r²SCAN run on Cu₃SeS in Ama2 finished: λ_dip (reflectance) = 660 nm, reflectance at the dip = 8 %
r²SCAN run on FeNi₂Zn in Cmmm finished: λ_dip (reflectance) = 690 nm, reflectance at the dip = 53 %
r2SCAN+rVV10 run on Ca₂PtAl in R3m finished: λ_dip (reflectance) = 510 nm, reflectance at the dip = 49 %
r²SCAN run on TiRhCuGa in F4̄3m finished: λ_dip (reflectance) = 470 nm, reflectance at the dip = 44 %
r²SCAN run on BaYSn₂ in P4/mmm finished: λ_dip (reflectance) = 540 nm, reflectance at the dip = 43 %
r²SCAN run on HfRu4Al3 in Pmmm finished: λ_dip (reflectance) = 640 nm, reflectance at the dip = 33 %
r²SCAN run on BaCaGa2Al2 in P-3m1 finished: λ_dip (reflectance) = 550 nm, reflectance at the dip = 31 %
r²SCAN run on Co₂NbIn in Fm3̄m finished: λ_dip (reflectance) = 500 nm, reflectance at the dip = 57 %
r2SCAN+rVV10 run on CsCuZrTeS₂ in Cmcm finished: λ_dip (reflectance) = 570 nm, reflectance at the dip = 31 %
r²SCAN run on Ca₂Au₃In₄Ge₂ in Cmmm finished: λ_dip (reflectance) = 600 nm, reflectance at the dip = 54 %
r²SCAN run on Ca₂Cu₃InGa₄ in P4̄m2 finished: λ_dip (reflectance) = 400 nm, reflectance at the dip = 43 %
r²SCAN run on PdTi₄S₈ in F4̄3m finished: λ_dip (reflectance) = 420 nm, reflectance at the dip = 28 %
r²SCAN run on Y₂Zn₆Sn₃ in P6̄2m finished: λ_dip (reflectance) = 410 nm, reflectance at the dip = 61 %
r²SCAN run on MgZr6Rh5 in Immm finished: λ_dip (reflectance) = 460 nm, reflectance at the dip = 41 %
r²SCAN run on Ba₃Au₂In in P4/mmm finished: λ_dip (reflectance) = 560 nm, reflectance at the dip = 48 %
r²SCAN run on ZrCd in P4/nmm finished: λ_dip (reflectance) = 410 nm, reflectance at the dip = 50 %
r²SCAN run on AgAl₅ in P4/mmm finished: λ_dip (reflectance) = 700 nm, reflectance at the dip = 79 %
r²SCAN run on NiIrSi₂ in Pmm2 finished: λ_dip (reflectance) = 660 nm, reflectance at the dip = 44 %
r²SCAN run on Sc₃Ru₂PdGa₃ in P6̄2m finished: λ_dip (reflectance) = 390 nm, reflectance at the dip = 47 %
r²SCAN run on LaPtGe₃ in I4mm finished: λ_dip (reflectance) = 460 nm, reflectance at the dip = 53 %
r²SCAN run on SrGaAl in P6̄m2 finished: λ_dip (reflectance) = 520 nm, reflectance at the dip = 25 %
r²SCAN run on Mg₂ZrIn₄Sn in I4/mmm finished: λ_dip (reflectance) = 740 nm, reflectance at the dip = 68 %
r²SCAN run on YCmO₄ in R3̄m finished: λ_dip (reflectance) = 460 nm, reflectance at the dip = 12 %
r²SCAN run on Eu₃Ga₅ in Cmcm finished: λ_dip (reflectance) = 700 nm, reflectance at the dip = 49 %